Computed values

amorphous InGaZnO4 of low density (4.75 g/cm³), O atom (bonded to 1 In and 2 Ga; 2.64 Å from the defect) at interstitial H (charge -1; as H on metal; nearest metals Ga at 1.5 Å, In at 3.0 Å, Ga at 3.2 Å, Ga at 3.4 Å and Ga at 3.5 Å) by LAK on r²SCAN geometries (remark: such values missed their lab check; a learned potential made the glass; usually not the lowest form at this charge) → quadrupole coupling C_Q of ¹⁷O 4.96 MHz
amorphous 1:1:2 indium-gallium-zinc oxide, O atom (bonded to 1 In, 1 Ga and 1 Zn; 2.69 Å from the defect) at interstitial H (charge +1; as a hydroxyl; nearest metals Ga at 2.4 Å, Zn at 2.5 Å, Zn at 2.6 Å, Zn at 2.8 Å and Ga at 2.9 Å) by LAK on r²SCAN geometries (remark: such values missed their lab check; a learned potential made the glass; the sign means little, as η is near 1) → quadrupole coupling C_Q of ¹⁷O -3.38 MHz
amorphous Ga2O3, O atom (bonded to 3 Ga; 3.10 Å from the defect) at interstitial H (charge -1; as a hydroxyl; nearest metals Ga at 2.4 Å, Ga at 2.4 Å, Ga at 2.8 Å, Ga at 3.2 Å and Ga at 3.4 Å) by LAK on r²SCAN geometries (remark: such values missed their lab check; a learned potential made the glass; metals trap two of the electrons, and in HSE06 such forms are almost never as stable as charge +1; includes a lasting rearrangement of the glass) → quadrupole coupling C_Q of ¹⁷O 3.79 MHz